{"formula": "amorphous In2O3", "case": "O atom (bonded to 3 In; to 4 In without the defect; 3.14 Å from the defect) at an O vacancy holding two H (charge 0; as two H on metals; the missing O was bonded to 3 In; nearest metals In at 2.2 Å, In at 2.3 Å, In at 2.4 Å, In at 3.2 Å and In at 3.2 Å)", "xc": "LAK on r²SCAN geometries", "remark": "such values missed their lab check; a learned potential made the glass", "¹⁷O C_Q [MHz]": 2.89}
{"formula": "amorphous gallium-zinc oxide (5:1 Ga:Zn)", "case": "O atom (bonded to 4 Ga; 3.14 Å from the defect) at an O vacancy (charge 0; the missing O was bonded to 3 Ga; nearest metals Ga at 1.5 Å, Ga at 1.7 Å, Ga at 2.9 Å, Ga at 3.0 Å and Zn at 3.5 Å)", "xc": "HSE06 on r²SCAN geometries", "remark": "such values missed their lab check; a learned potential made the glass", "¹⁷O C_Q [MHz]": 2.44}